First-principles data

When an O atom (bonded to 3 In; 3.78 Å from the defect) at interstitial H (charge -1; as H on metal; nearest metals Ga at 1.6 Å, In at 2.8 Å, In at 3.1 Å, In at 3.3 Å and Ga at 3.3 Å) in In-Ga-Zn oxide (amorphous, 4:1:1 metal atomic ratio) is calculated with LAK on r2SCAN geometries (remark: such values missed their lab check; a learned potential made the glass; usually not the lowest form at this charge), the oxygen-17 quadrupolar coupling C_Q is -2.04 MHz. We ran r2SCAN+rVV10//rev-vdW-DF2 on the reaction Ru(CH3C(O)CHC(CH2)O)(acac)2* → Ru(acac)2* + CH3C(O)CHC(CH2)O* on Al/Ru-terminated RuAl(110) (acac: acetylacetonate) (remark: this method puts whole depositions too far uphill; the slab's lower magnetic state isn't used) and found that its reaction energy relative to isolated adsorbed species, without coadsorbate interactions is -0.86 eV. When Ba on Hf's site next to W on Hf's site in monoclinic HfO2 [P21/c] (charge -1, spin 1/2, about C1 symmetry, nucleus: Ba with 8 O at 2.36 to 3.36 Å, part of the defect, 3.69 Å from the atom with the most spin) is calculated with PBEsol on HSE06 geometries (remark: the isotropic part lacks core polarization), the isotropic ¹³⁷Ba hyperfine coupling a is -2.40 MHz and the anisotropic ¹³⁷Ba hyperfine parameter b (A∥ = a + 2b) is -0.80 MHz. We ran harmonic transition-state theory on optB88-vdW//rev-vdW-DF2 on the reaction Ir(acac)3* → Ir(CH3C(O)CC(CH3)O)(acac)2* + H* on Ir(211) precovered with 5.5 CH3 per nm² (1.82 nm² cell, acac: acetylacetonate) (remark: the same calculation in rev-vdW-DF2 missed its lab check on clean surfaces' barriers; any barrier to entering the layer is left out; may be too fast, as any rise to the separated fragments isn't counted) and found that its log10 of the reactive uptake coefficient at 300 °C, excluding site blocking by the layer is -4.8. When the H2O* + Cl* → HCl* + OH* step on Al-terminated ZrAl3(110) with the D0₂₃ structure is calculated with optB88-vdW//rev-vdW-DF2 (remark: the same calculation in rev-vdW-DF2 missed its lab check), the barrier height from the separately adsorbed reactants is 0.72 eV. We ran r2SCAN+rVV10 on the band of the symmetric C-H stretch of CH3 bonded to Si (3 modes per cell) at the reacting site before the step O-SiMe3* + AlMe2(OiPr) → O-AlMe(OiPr)* + SiMe4 (earlier: SiMe3(NMe2) binds at O-H and loses NMe2 as HNMe2) on hydroxylated (101) face of α-cristobalite SiO2 with 4.9 OH nm⁻² present as single silanols (1.6 nm² cell) and found that its average length of the bonds undergoing the stretching vibration is 1.095 Å and its Cartesian harmonic force constant k coupling the two atoms along their bond is 30.0 eV/Å². We ran rev-vdW-DF2 on the reaction Ni(acac)2(g) + 16 O3(g) → Ni(s) + 10 CO2(g) + 7 H2(g) + 16 O2(g) (acac: acetylacetonate) (remark: this method missed its lab check, putting depositions too far uphill) and found that its electronic energy change of the reaction, ΔE is -51.12 eV, its thermodynamic driving force as ΔG of reaction at 200 °C, each gas at 1 bar is -62.45 eV, its thermodynamic driving force as ΔG of reaction at 300 °C, each gas at 1 bar is -64.59 eV and its thermodynamic driving force as ΔG of reaction at 400 °C, each gas at 1 bar is -66.70 eV. We ran PBEsol on r2SCAN geometries on an interstitial Mn in porous organosilicate glass (SiCOH) (methyl:Si ratio 2:3) (charge +1, mean over cells) (remark: not checked against measurements; the glass is a bond-switching model; a lower path may be missing) and found that its activation barrier for moving 10 Å from the ground-state site is 0.76 eV. We ran r2SCAN+rVV10 on the reaction BH2* + H* → BH* + H2(g) (elimination from an adsorbed fragment; the group's H leaves with the other site's H) at two neighbouring atoms of a step's edge (Si-BH2 and Si-H) on otherwise H-covered Si(001)-(2×1) with SB steps (nonrebonded) (4.73 nm² cell) (remark: not checked against measurements; other bonds change too; the path's product lies well above the lowest) and found that its ΔE to the non-interacting products (reaction energy) is 2.41 eV, its energy of reaction to the adsorbed products (desorption not included) is 2.37 eV and its E_des (product) is 0.04 eV. We ran G0W0@ωB97X-D3(BJ)//ωB97X-D3(BJ) on gaseous CF3COMe (name: 1,1,1-trifluoroacetone) (remark: not checked against measurements) and found that its negative of the energy of occupied level 17 relative to vacuum, counted from the highest, degenerate levels grouped is 41.4 eV. We ran DFT (r2SCAN) on an In atom (with a share of the trapped electrons; neighbours O at 2.10, 2.10 and 2.10 Å; nearest metal In at 2.83 Å; 2.84 Å from the defect) at interstitial H (charge -1; as a hydroxyl; nearest metals In at 2.6 Å, Ga at 2.6 Å, In at 2.7 Å, Ga at 2.8 Å and In at 2.8 Å) in In-Ga-Zn oxide (amorphous, 2:3:1 metal atomic ratio) (remark: not checked against measurements; a learned potential made the glass; metals trap two of the electrons, and in HSE06 such forms are almost never as stable as charge +1; includes a lasting rearrangement of the glass; without the cell's charged background, about 0.2 eV higher per unit of positive charge; with the core hole its sign may differ) and found that its In 1s binding energy shift in the initial-state approximation, relative to the In mean in the pristine film is 0.06 eV and its initial-state In 1s core-level binding energy shift relative to the same atom in the defect-free structure is 0.36 eV. We ran r2SCAN ΔSCF on r2SCAN+rVV10 geometries on a Ti atom (bonded to 4 Cl, and to 2 N of the surface) of intact adsorbed TiCl4 on pristine GaN (10-10) facet (coverage 1.01 per nm²) (remark: not checked against measurements; partly dissociated, with a bond stretched by over 18%; less sure for a transition metal in a compound) and found that its initial-state contribution to the titanium 2p3/2 chemical shift from titanium with 4 bonded chlorine neighbours in TiCl4 vapour is -0.28 eV. When Ge on Si's site near the interface of HfO2/SiO2 on Si(001) (1.2 Å into the amorphous SiO2 from interface 2, the first interface of SiO2 with HfO2, at a site bonded to 4 O) is calculated with TASK (remark: one site in one model; includes a wider rearrangement of the stack; the same calculation in HSE06 missed its lab check), the effective electron correlation energy, U_eff, of the defect in charge state -1 is -1.29 eV. When an unsupported nanowire of diameter 0.74 nm with its axis along [2-1-10], made of rhenium [P63/mmc, #194] (8 atoms per repeat, 300 K, current along the wire) is calculated with RPBE on rescaled r2SCAN geometries (remark: not checked against measurements; partly reconstructed from the ideal cut), the ballistic quantum conductance at ΔEF = -0.2 eV is 7.64 G₀, the ballistic quantum conductance at ΔEF = -0.1 eV is 6.58 G₀, the ballistic quantum conductance at ΔEF = +0.1 eV is 7.09 G₀ and the ballistic quantum conductance at ΔEF = +0.2 eV is 7.45 G₀. We ran transition-state theory with Eckart tunneling on PBE0-D3(BJ)//ωB97X-D3(BJ) on the gas-phase protolysis SiCl4 + CH3CH2OH → SiCl3OCH2CH3 + HCl (remark: the same calculation in ωB97M-V missed its lab check on rates; part of the path wasn't followed, so the barrier may be higher) and found that its log₁₀[k∞(100 °C)/(cm³ molec⁻¹ s⁻¹)] is -22.7, its log₁₀[k∞(200 °C)/(cm³ molec⁻¹ s⁻¹)] is -21.0, its log₁₀[k∞(300 °C)/(cm³ molec⁻¹ s⁻¹)] is -19.9 and its log₁₀[k∞(400 °C)/(cm³ molec⁻¹ s⁻¹)] is -19.1. When substitutional barium on the gallium site in zinc-blende gallium monoarsenide (charge -1, Ba relaxed off the site) is calculated with PBEsol (partly with r2SCAN force constants) + T-matrix (remark: not checked against measurements; the defect's scattering is probably a little low; a charged defect's resonance can depend on the cell's size; from a small supercell, whose images affect the defect strongly; rough, as an atom is too loosely held to be harmonic), the lowest-lying phonon scattering resonance frequency, phase-shift derived, sharp or broad is 0.46 THz. We ran optB88-vdW//rev-vdW-DF2 on TaBr(ads) on TaSi2(10-12) with Si termination and a precoverage of 15.7 Si/nm² (1.53 nm² cell) (remark: the same calculation in rev-vdW-DF2 missed its lab check on clean surfaces; the layer has a lower arrangement that the search missed; the layer is metastable) and found that its formation energy referenced to solid Ta and gas-phase HBr and H2 is -2.47 eV. We ran r2SCAN+rVV10 on an N atom (bonded to 2 H and N, and to Al of the surface; donating an H bond to N; one of 2 alike) of intact adsorbed N2H4 on bare AlN(10-10) (coverage 1.08 per nm²) and found that its length of the shortest nitrogen–hydrogen bond is 1.02 Å, its distance from N to its farthest bonded H neighbor is 1.06 Å, its internuclear distance of the nitrogen-nitrogen bond is 1.49 Å, its nitrogen–aluminum bond distance to the surface is 2.08 Å, its d(H···N) of the donated H-bond is 1.87 Å and its vertical offset Δz from the highest non-H atom of the pre-adsorption surface is 1.6 Å. When an O atom (bonded to 1 In and 2 Ga; 2.97 Å from the defect) at interstitial H (charge -1; as H on metal; nearest metals Ga at 1.6 Å, Ga at 2.0 Å, Ga at 2.9 Å, In at 3.0 Å and Zn at 3.3 Å) in amorphous In-Ga-Zn oxide (In:Ga:Zn = 1:3:6) is calculated with LAK on r2SCAN geometries (remark: such values missed their lab check; a learned potential made the glass; usually not the lowest form at this charge), the oxygen-17 quadrupolar coupling C_Q is 5.50 MHz. We ran transition-state theory on rev-vdW-DF2//r2SCAN+rVV10 on the ligand transfer O* + SOF2 → O-SOF* + F*, which hands F to a top In atom (originally bonded to 5 O) on In2O3 (bixbyite), (111) surface, no adsorbates (1.78 nm² cell) (remark: not checked against measurements; a higher saddle may lie on the way) and found that its log10 of the gas-surface reaction rate per open site in s⁻¹ at 1 Torr and 150 °C, gas phase as the initial state is -1.6, its log10 of the gas-surface reaction rate per open site in s⁻¹ at 1 Torr and 250 °C, gas phase as the initial state is -1.2 and its log10 of the gas-surface reaction rate per open site in s⁻¹ at 1 Torr and 350 °C, gas phase as the initial state is -0.8. When the etch step (*N)2(*NH)Si(NH2) + HF(g) + H2O(g) → (*N)(*NH)SiF(NH2) + *NH + H2O(g) (HF breaking the Si-N back bond (to *N), with H2O as the proton's relay) on β-Si3N4(0001) surface with 6.0 NH2 and 6.0 NH groups per nm² (1.50 nm² cell) is calculated with HSE06-D3(BJ)//r2SCAN+rVV10 (remark: r2SCAN+rVV10 missed its lab check on barriers), the ΔE‡ relative to the adsorbed state is 2.39 eV, the transition state energy with respect to the separated reactants is 1.01 eV and the reverse activation barrier relative to the adsorbed products is 0.82 eV. When the oxygen vacancy complexed with substitutional lanthanum on the aluminum site in α-aluminum(III) oxide (net spin 0 μB at charge 0 and 1 μB at charge -1) is calculated with hybrid DFT (HSE06), the mass-weighted displacement ΔQ between charge states 0 and -1 is 2.25 amu^½ Å and the maximum atomic displacement between charge states 0 and -1 is 0.15 Å. When the oxygen vacancy complexed with substitutional nitrogen on the oxygen site in rhombohedral lanthanum aluminium oxide (in its lowest form at each charge) is calculated with hybrid DFT (HSE06) (remark: rough, as the host's stress is far from linear; its two charges lie on unlike sites or axes; not checked against measurements), the dε(+1/0)/dP, referenced to the VBM is -1 meV/GPa and the shift per unit pressure of the (+1/0) trap depth measured from the conduction band edge, EC − ET is -8 meV/GPa. When an O atom (bonded to 1 Ga and 2 Zn at 1.82 to 1.95 Å) in amorphous Ga-Zn oxide (Ga:Zn = 1:5) (defect-free, quenched sample 5) is calculated with r2SCAN with semicore states (remark: such values missed their lab check; a learned potential made the glass), the oxygen-17 quadrupolar coupling C_Q is 4.24 MHz. We ran HSE06 ΔSCF on r2SCAN+rVV10 geometries on a C atom (in C5H7O2; bonded to 2 O and 2 C) of reacted acetylacetone (enol) (split into C5H7O2 (on C) and H (on C)) on bare diamond(100) with an (2×1) reconstruction of symmetric dimers (coverage 0.99 per nm²) (remark: other products may be lower) and found that its C 1s core ionization energy (relative to the vacuum level of the surface with no adsorbate, calibrated using one experimental peak) is 293.29 eV and its C 1s relative binding energy (substrate line set to zero) is 2.29 eV. We ran DFT-PBEsol on Ni at the coincidence-site interface formed by Ru(0001) and WC-structure TaN(0001) with N termination (one solute atom per 1.01 nm², matched at 16:13 surface cells, rotated by 13.9°, TaN strained by 2.2% and 2.2%) (remark: the same calculation in r2SCAN missed its lab check; an idealized interface, with no sites tried inside the TaN; the fracture surfaces are metastable) and found that its ΔW_sep per solute atom (Rice-Wang), solute on the TaN fracture surface, negative for embrittlement is 0.10 eV. When interstitial H near the interface of Al2O3 on cation-terminated In0.5Ga0.5As(001) (0.6 Å into the amorphous Al2O3 from interface 1, the upper cation-terminated (001) face of In0.5Ga0.5As against Al2O3, bonded to 1 O at charge +1, bonded to 1 O at charge -1) is calculated with TASK (remark: one site in one model; one charge is only metastable; the H stays a proton, with its electrons on the stack's own atoms; not converged with the cell's size; the same calculation in HSE06 missed its lab check), the thermodynamic charge transition level ε(+1/0) referenced to the In0.5Ga0.5As valence band maximum is 1.51 eV. We ran DFT-PBEsol on the band of the symmetric B-H stretch of BH2 bonded to two Ge (one mode per cell) at the reacting site after the step B2H6(g) → BH3* + BH3(g) (at the two atoms of one dimer (bare Ge and bare Ge)) on otherwise H-terminated Ge(001)-2×1 (2.6 nm² cell) (remark: not checked against measurements; the product may have lower forms) and found that its IIR per cell (E ⊥ surface) is 18 km/mol. We ran B2GP-PLYP-D3(BJ)//ωB97X-D3(BJ) on the gas-phase dissociative electron attachment e⁻ + Si(OMe)3(acac) → Si(OMe)2(acac)⁻ (rearranged) + OCH3 (acac: acetylacetonato) (remark: not checked against measurements) and found that its reaction threshold energy from thermochemistry at 0 K is 2.66 eV. We ran harmonic transition-state theory on r2SCAN+rVV10//rev-vdW-DF2 on the reaction MoO2(acac)2* → MoO2(acac)* + acac* on Mo(110) precovered with 24.0 B per nm² (1.75 nm² cell, acac: acetylacetonate) (remark: the same calculation in rev-vdW-DF2 missed its lab check on clean surfaces' barriers; the search may have missed a lower arrangement of the layer; the saddle is mainly another motion than the bond's breaking; may be too fast, as any rise to the separated fragments isn't counted) and found that its log10 of the reaction probability per gas-surface collision at 300 °C is 0.0. We ran r2SCAN on r2SCAN+rVV10 geometries on a surface W atom (bonded to 10 W, and to Si and Cl of the adsorbate; 0.1 Å above the adsorbate-free surface's top heavy atom) beside reacted SiCl2 (split into ClSi (on W) and Cl (on W)) on bare (110)-oriented tungsten surface (coverage 0.88 per nm²) (remark: other products may be lower) and found that its ground-state q_Bader(W) is 0.11 e and its Bader charge on core-ionised W, counting the hole's positive charge is -0.51 e. We ran r2SCAN ΔSCF on r2SCAN+rVV10 geometries on an O atom (bonded to C, and to La of the surface; accepting an H bond from O) of intact adsorbed HCOOH on hydroxylated hexagonal La2O3(0001), with 10.0 OH per nm² (coverage 0.83 per nm²) (remark: its lab check passed, but had no case like this; one of several forms of this termination; the surface is metastable, as it has a lower form; the substrate's O line converged slowly; at best metastable, as a reacted form is lower; a bond of the surface opens; a little less sure, as it converged slowly) and found that its O 1s relative binding energy (substrate line set to zero) is 2.37 eV and its final-state relaxation term in BE(O 1s) − BE(substrate O 1s) is 1.52 eV.